Computed values

1. bare TiN(100), full inhibitor layer of pinacolborane (bound by HBpin → HBpin*), 1.78 nm² cell, 2.2 molecules per nm²: optB88-vdW//r2SCAN+rVV10 (remark: r2SCAN+rVV10 missed its lab check on layers' densities and losses; its electronic state is in doubt) average ΔE of reaction per molecule -1.73 eV
2. non-crystalline HfO2 with 6.7 surface OH groups per square nanometer, reaction O-H* + Hf(NMe2)4 → O-Hf(NMe2)3* + HNMe2 (Hf(NMe2)4 = tetrakis(dimethylamido)hafnium) at a full inhibitor layer of FC6H4NH2 (bound by FC6H4NH2 + OH* → C6H5NF* + H2O; 3.3 per nm²), less one molecule per cell,, simulation cell cross-section 1.19 nm²: r2SCAN+rVV10 (remark: not checked against measurements; one patch of a glass that a learned potential made) transition-state level, with the zero of energy at the separated reactants -0.50 eV, reaction barrier from the adsorbed state 0.68 eV, inhibitor-induced shift in transition-state energy (inhibited minus uninhibited surface, each at its best site) 1.55 eV, reaction energy from the separated reactants to the adsorbed products -1.56 eV, reaction energy between isolated reactants and isolated products -1.38 eV
3. amorphous SiO2 with 4.1 OH per nm², reaction O-[C3H9Si]* + Cu(dmap)2 → O-Cu(dmap)* + [C3H9Si]dmap (Cu(dmap)2 = bis(1-dimethylamino-2-propoxo)copper) at a full inhibitor layer of (dimethylamino)trimethylsilane (bound by SiMe3(NMe2) + H* → SiC3H9* + C2H7N; 2.8 per nm²), less one molecule per cell,, 1.45 nm² cell, gas at 10 Pa: transition-state theory on ωB97M-V//r2SCAN+rVV10 (remark: not checked against measurements; an unconfirmed saddle; one patch of a glass that a learned potential made; the slab has a lower form; with estimated vibrations) log10 of the net turnover frequency in s⁻¹ at 150 °C, neglecting competing reactions -12.2, log10 of the net turnover frequency in s⁻¹ at 250 °C, neglecting competing reactions -10.5, log10 of the net turnover frequency in s⁻¹ at 350 °C, neglecting competing reactions -9.3
4. bare Ru(0001) surface, reaction Ir(acac)3 → Ir(acac)2* + acac* (Ir(acac)3 = tris(acetylacetonato)iridium), simulation cell cross-section 1.57 nm²: optB88-vdW//r2SCAN+rVV10 (remark: not checked against measurements) E(adsorbed products) − E(separated reactants), with the surface annealed -3.40 eV
5. bare W(110), H2 adsorbed on a full inhibitor layer of trimethylamine (bound by NMe3 → C3H8N* + ½ H2; 3.4 per nm²), 1.48 nm² cell: RPBE//r2SCAN+rVV10 (remark: r2SCAN+rVV10 missed its lab check on layers' densities and losses) molecular adsorption energy (negative if bound) 0.05 eV
6. bare Cu(111) surface, Mo(C6H6)2 adsorbed, supercell area 0.88 nm², p_gas = 10 Pa: transition-state theory on r2SCAN+rVV10 (remark: a structure isn't fully relaxed) log10(equilibrium coverage) of the molecularly adsorbed species at 250 °C, as a fraction of sites and with reactions neglected -2.4